| crystal | space group | case | functional | remark | result |
|---|---|---|---|---|---|
| CuAu-type InGaAs₂ | - | Sn replacing In, chemically ordered alloy, most stable configuration at every charge state | DD-r2SCAN | not checked against measurements | lowest principal value of the elastic dipole (positive if it expands the crystal) (charge +1, Fermi level at the valence band top) -1.2 eV; middle principal value of the elastic dipole (positive if it expands the crystal) (charge +1, Fermi level at the valence band top) 2.1 eV; highest principal value of the elastic dipole (positive if it expands the crystal) (charge +1, Fermi level at the valence band top) 2.1 eV |
| a-Al₂O₃ (7.2 OH/nm²) | - | reacted SF4 (split into F2OS (with O from the slab, with no bond to the surface), HF (with H from the slab, with no bond to the surface) and F (on Al)), adsorbate coverage of 0.90 per nm² | r2SCAN on r2SCAN+rVV10 geometries | one small patch, and a learned potential made the glass; the surface is metastable, as it has a lower form; other products may be lower | shift of the vacuum level by the adsorbate (relative to the adsorbate-free surface) 0.44 eV |
| Ir | Fm3̄m, #225 | N interstitial, lowest-energy site, N coordinated by 4 Ir, relative to gas-phase N₂ | RPBE on rescaled r2SCAN geometries | the same calculation in r2SCAN missed its lab check on heats of solution | solution energy (without zero-point energy) 3.15 eV; solution energy (with zero-point energy from r2SCAN) 3.21 eV |
| the gas-phase reaction [GaCl2I]2 → 2 GaCl2I | - | - | ωB97M-V//PBE0-D3(BJ) | - | dissociation enthalpy at 298 K 90.6 kJ/mol; Gibbs energy of reaction at 298 K and 1 bar 36 kJ/mol; Gibbs energy of reaction at 500 K and 1 bar -4 kJ/mol; Gibbs energy of reaction at 700 K and 1 bar -43 kJ/mol |